Mg substituting for Sc at the Σ5 (210)[001] symmetric tilt grain boundary in L12 Al3Sc, one solute atom per 1.12 nm² by GGA-PBEsol (remark: not checked against measurements) => E_seg,min (from a substitutional site in bulk Al₃Sc, negative if bound) -0.52 eV